Q: What does HSE06 give for a vacancy–vacancy defect pair (V_Si–V_Si) in diamond cubic elemental silicon (lowest-energy configuration for each charge state) (remark: a charge isn't stable at this strain)?
A: The formation energy relative to the unstrained crystal at -2% biaxial strain in the (001) plane, most stable orientation, defect charge +1, Fermi energy at the valence band edge is -814 meV.